DFT results

Calculations on Zr3SnO8 [P-43m] with r2SCAN meta-GGA yield an E_f of -3.2 eV atom⁻¹. Calculations on PbSb2O6-type SrSb2O6 with r2SCAN meta-GGA (remark: without LO-TO splitting) yield a highest optical phonon frequency at Γ of 666 cm⁻¹. With r2SCAN meta-GGA, we obtain for Na4NpO5 [I4/m] a Na RMS displacement per axis at 0 K of 0.063 Å, a Np RMS displacement per axis at 0 K of 0.027 Å and an O RMS displacement per axis at 0 K of 0.058 Å. Calculations on AgZnScF6 [P-31c] (at 300 K) with r2SCAN meta-GGA yield a lattice heat conductivity of 1.4 W m-1 K-1, a lattice thermal conductivity without isotope scattering of 1.5 W m-1 K-1, a phonon thermal conductivity κ_ph in grains of size 100 nm of 1.3 W m-1 K-1, a phonon thermal diffusivity of 0.58 mm²/s, a ρc_v of 2.52 MJ/(m³ K) and a mode-heat-capacity-weighted average anharmonic linewidth as a percentage of frequency of 6.1.